{"formula": "Sc7Pd2Te2", "sg": "Imm2", "xc": "r²SCAN", "average interband ε2 from 800 to 2500 nm": 29.3, "volume-normalized absorption cross-section of a small spherical particle in water, averaged over λ = 700–1350 nm [μm² per μm³]": 6.7, "volume-normalized absorption cross-section of a small spherical particle in water, averaged over λ = 400–700 nm [μm² per μm³]": 19.7}
{"formula": "Bi2GaIn", "sg": "P-4m2", "xc": "r2SCAN+rVV10", "average interband ε2 from 800 to 2500 nm": 43.1, "volume-normalized absorption cross-section of a small spherical particle in water, averaged over λ = 700–1350 nm [μm² per μm³]": 2.76, "volume-normalized absorption cross-section of a small spherical particle in water, averaged over λ = 400–700 nm [μm² per μm³]": 10.8}
{"formula": "Sn2Y", "sg": "Cmmm", "xc": "r²SCAN", "average interband ε2 from 800 to 2500 nm": 41.3, "volume-normalized absorption cross-section of a small spherical particle in water, averaged over λ = 700–1350 nm [μm² per μm³]": 5.0, "volume-normalized absorption cross-section of a small spherical particle in water, averaged over λ = 400–700 nm [μm² per μm³]": 13.5}
{"formula": "Ni3YSi2", "sg": "C2/m", "xc": "r²SCAN", "average interband ε2 from 800 to 2500 nm": 35.5, "volume-normalized absorption cross-section of a small spherical particle in water, averaged over λ = 700–1350 nm [μm² per μm³]": 5.5, "volume-normalized absorption cross-section of a small spherical particle in water, averaged over λ = 400–700 nm [μm² per μm³]": 19.1}
{"formula": "C14 Fe2Sc", "sg": "P63/mmc", "xc": "r²SCAN", "average interband ε2 from 800 to 2500 nm": 39.5, "volume-normalized absorption cross-section of a small spherical particle in water, averaged over λ = 700–1350 nm [μm² per μm³]": 4.6, "volume-normalized absorption cross-section of a small spherical particle in water, averaged over λ = 400–700 nm [μm² per μm³]": 14.6}
{"formula": "Cu4LaGeP2", "sg": "P4/nmm", "xc": "r²SCAN", "average interband ε2 from 800 to 2500 nm": 20.2, "volume-normalized absorption cross-section of a small spherical particle in water, averaged over λ = 700–1350 nm [μm² per μm³]": 8.1, "volume-normalized absorption cross-section of a small spherical particle in water, averaged over λ = 400–700 nm [μm² per μm³]": 14.5}
{"formula": "Sc5Zr5Ga6", "sg": "Amm2", "xc": "r²SCAN", "average interband ε2 from 800 to 2500 nm": 32.8, "volume-normalized absorption cross-section of a small spherical particle in water, averaged over λ = 700–1350 nm [μm² per μm³]": 4.4, "volume-normalized absorption cross-section of a small spherical particle in water, averaged over λ = 400–700 nm [μm² per μm³]": 18.6}
{"formula": "SrIrSi3", "sg": "I4mm", "xc": "r²SCAN", "average interband ε2 from 800 to 2500 nm": 43.5, "volume-normalized absorption cross-section of a small spherical particle in water, averaged over λ = 700–1350 nm [μm² per μm³]": 4.7, "volume-normalized absorption cross-section of a small spherical particle in water, averaged over λ = 400–700 nm [μm² per μm³]": 18.7}
{"formula": "O3-TiNaO2", "sg": "R-3m", "xc": "r²SCAN", "average interband ε2 from 800 to 2500 nm": 3.0, "volume-normalized absorption cross-section of a small spherical particle in water, averaged over λ = 700–1350 nm [μm² per μm³]": 28.9, "volume-normalized absorption cross-section of a small spherical particle in water, averaged over λ = 400–700 nm [μm² per μm³]": 2.8}
{"formula": "NiY2Ge6", "sg": "Amm2", "xc": "r²SCAN", "average interband ε2 from 800 to 2500 nm": 39.1, "volume-normalized absorption cross-section of a small spherical particle in water, averaged over λ = 700–1350 nm [μm² per μm³]": 4.1, "volume-normalized absorption cross-section of a small spherical particle in water, averaged over λ = 400–700 nm [μm² per μm³]": 13.2}
{"formula": "L12 Ir3Ti", "xc": "r²SCAN", "average interband ε2 from 800 to 2500 nm": 32.0, "volume-normalized absorption cross-section of a small spherical particle in water, averaged over λ = 700–1350 nm [μm² per μm³]": 4.5, "volume-normalized absorption cross-section of a small spherical particle in water, averaged over λ = 400–700 nm [μm² per μm³]": 5.3}
{"formula": "Sn5Sc2", "sg": "Pmmn", "xc": "r²SCAN", "average interband ε2 from 800 to 2500 nm": 54.5, "volume-normalized absorption cross-section of a small spherical particle in water, averaged over λ = 700–1350 nm [μm² per μm³]": 3.6, "volume-normalized absorption cross-section of a small spherical particle in water, averaged over λ = 400–700 nm [μm² per μm³]": 12.6}
{"formula": "Ti5Si3C", "sg": "P63/mcm", "xc": "r²SCAN", "average interband ε2 from 800 to 2500 nm": 27.3, "volume-normalized absorption cross-section of a small spherical particle in water, averaged over λ = 700–1350 nm [μm² per μm³]": 5.0, "volume-normalized absorption cross-section of a small spherical particle in water, averaged over λ = 400–700 nm [μm² per μm³]": 12.9}
{"formula": "Ti3SiN2", "sg": "P63/mmc", "xc": "r²SCAN", "average interband ε2 from 800 to 2500 nm": 57.5, "volume-normalized absorption cross-section of a small spherical particle in water, averaged over λ = 700–1350 nm [μm² per μm³]": 2.72, "volume-normalized absorption cross-section of a small spherical particle in water, averaged over λ = 400–700 nm [μm² per μm³]": 19.3}
{"formula": "ScNiBC", "sg": "P4/nmm", "xc": "r²SCAN", "average interband ε2 from 800 to 2500 nm": 27.9, "volume-normalized absorption cross-section of a small spherical particle in water, averaged over λ = 700–1350 nm [μm² per μm³]": 5.4, "volume-normalized absorption cross-section of a small spherical particle in water, averaged over λ = 400–700 nm [μm² per μm³]": 14.7}
{"formula": "GaCo4Y4", "sg": "C2/m", "xc": "r²SCAN", "average interband ε2 from 800 to 2500 nm": 33.2, "volume-normalized absorption cross-section of a small spherical particle in water, averaged over λ = 700–1350 nm [μm² per μm³]": 5.4, "volume-normalized absorption cross-section of a small spherical particle in water, averaged over λ = 400–700 nm [μm² per μm³]": 16.4}
{"formula": "CoFe3", "sg": "P4/mmm", "xc": "r²SCAN", "average interband ε2 from 800 to 2500 nm": 24.8, "volume-normalized absorption cross-section of a small spherical particle in water, averaged over λ = 700–1350 nm [μm² per μm³]": 5.8, "volume-normalized absorption cross-section of a small spherical particle in water, averaged over λ = 400–700 nm [μm² per μm³]": 13.8}
{"formula": "In7ZnBa2", "sg": "P-4m2", "xc": "r2SCAN+rVV10", "average interband ε2 from 800 to 2500 nm": 25.1, "volume-normalized absorption cross-section of a small spherical particle in water, averaged over λ = 700–1350 nm [μm² per μm³]": 5.2, "volume-normalized absorption cross-section of a small spherical particle in water, averaged over λ = 400–700 nm [μm² per μm³]": 12.2}
{"formula": "Al4Ti8CN3", "sg": "P-3m1", "xc": "r²SCAN", "average interband ε2 from 800 to 2500 nm": 27.1, "volume-normalized absorption cross-section of a small spherical particle in water, averaged over λ = 700–1350 nm [μm² per μm³]": 6.3, "volume-normalized absorption cross-section of a small spherical particle in water, averaged over λ = 400–700 nm [μm² per μm³]": 13.5}
{"formula": "SnAg7", "sg": "Fm-3m", "xc": "r2SCAN+rVV10", "average interband ε2 from 800 to 2500 nm": 56.6, "volume-normalized absorption cross-section of a small spherical particle in water, averaged over λ = 700–1350 nm [μm² per μm³]": 1.9, "volume-normalized absorption cross-section of a small spherical particle in water, averaged over λ = 400–700 nm [μm² per μm³]": 21.5}
{"formula": "TaZr2Te6", "sg": "C2/m", "xc": "r²SCAN", "average interband ε2 from 800 to 2500 nm": 14.8, "volume-normalized absorption cross-section of a small spherical particle in water, averaged over λ = 700–1350 nm [μm² per μm³]": 7.5, "volume-normalized absorption cross-section of a small spherical particle in water, averaged over λ = 400–700 nm [μm² per μm³]": 17.3}
{"formula": "Li3Nb4VO12", "sg": "P1", "xc": "r²SCAN", "average interband ε2 from 800 to 2500 nm": 5.4, "volume-normalized absorption cross-section of a small spherical particle in water, averaged over λ = 700–1350 nm [μm² per μm³]": 9.0, "volume-normalized absorption cross-section of a small spherical particle in water, averaged over λ = 400–700 nm [μm² per μm³]": 8.0}
{"formula": "Ti3SiC2", "sg": "P63/mmc", "xc": "r²SCAN", "average interband ε2 from 800 to 2500 nm": 22.7, "volume-normalized absorption cross-section of a small spherical particle in water, averaged over λ = 700–1350 nm [μm² per μm³]": 4.5, "volume-normalized absorption cross-section of a small spherical particle in water, averaged over λ = 400–700 nm [μm² per μm³]": 13.0}
{"formula": "Ti4CoS8", "sg": "C2/m", "xc": "r²SCAN", "average interband ε2 from 800 to 2500 nm": 12.0, "volume-normalized absorption cross-section of a small spherical particle in water, averaged over λ = 700–1350 nm [μm² per μm³]": 6.2, "volume-normalized absorption cross-section of a small spherical particle in water, averaged over λ = 400–700 nm [μm² per μm³]": 14.5}
{"formula": "Nb4GaSe8", "sg": "F-43m", "xc": "r²SCAN", "average interband ε2 from 800 to 2500 nm": 5.1, "volume-normalized absorption cross-section of a small spherical particle in water, averaged over λ = 700–1350 nm [μm² per μm³]": 3.3, "volume-normalized absorption cross-section of a small spherical particle in water, averaged over λ = 400–700 nm [μm² per μm³]": 7.8}
{"formula": "TaZr3N2", "sg": "Cmcm", "xc": "r²SCAN", "average interband ε2 from 800 to 2500 nm": 23.3, "volume-normalized absorption cross-section of a small spherical particle in water, averaged over λ = 700–1350 nm [μm² per μm³]": 7.3, "volume-normalized absorption cross-section of a small spherical particle in water, averaged over λ = 400–700 nm [μm² per μm³]": 14.9}
{"formula": "MnEr6Te2", "sg": "P-62m", "xc": "r²SCAN", "average interband ε2 from 800 to 2500 nm": 29.7, "volume-normalized absorption cross-section of a small spherical particle in water, averaged over λ = 700–1350 nm [μm² per μm³]": 5.7, "volume-normalized absorption cross-section of a small spherical particle in water, averaged over λ = 400–700 nm [μm² per μm³]": 19.6}
{"formula": "Cu3Ti", "sg": "Pmmn", "xc": "r²SCAN", "average interband ε2 from 800 to 2500 nm": 32.0, "volume-normalized absorption cross-section of a small spherical particle in water, averaged over λ = 700–1350 nm [μm² per μm³]": 5.3, "volume-normalized absorption cross-section of a small spherical particle in water, averaged over λ = 400–700 nm [μm² per μm³]": 15.0}
{"formula": "Ta5ZrC6", "sg": "C2/m", "xc": "r²SCAN", "average interband ε2 from 800 to 2500 nm": 14.5, "volume-normalized absorption cross-section of a small spherical particle in water, averaged over λ = 700–1350 nm [μm² per μm³]": 4.7, "volume-normalized absorption cross-section of a small spherical particle in water, averaged over λ = 400–700 nm [μm² per μm³]": 27.4}
{"formula": "InCuY", "sg": "P-62m", "xc": "r2SCAN+rVV10", "average interband ε2 from 800 to 2500 nm": 32.7, "volume-normalized absorption cross-section of a small spherical particle in water, averaged over λ = 700–1350 nm [μm² per μm³]": 5.0, "volume-normalized absorption cross-section of a small spherical particle in water, averaged over λ = 400–700 nm [μm² per μm³]": 16.6}
{"formula": "NiMnSi", "sg": "Pnma", "xc": "r²SCAN", "average interband ε2 from 800 to 2500 nm": 31.6, "volume-normalized absorption cross-section of a small spherical particle in water, averaged over λ = 700–1350 nm [μm² per μm³]": 4.2, "volume-normalized absorption cross-section of a small spherical particle in water, averaged over λ = 400–700 nm [μm² per μm³]": 15.1}
{"formula": "Pt5B2", "sg": "C2/c", "xc": "r²SCAN", "average interband ε2 from 800 to 2500 nm": 31.8, "volume-normalized absorption cross-section of a small spherical particle in water, averaged over λ = 700–1350 nm [μm² per μm³]": 5.9, "volume-normalized absorption cross-section of a small spherical particle in water, averaged over λ = 400–700 nm [μm² per μm³]": 18.2}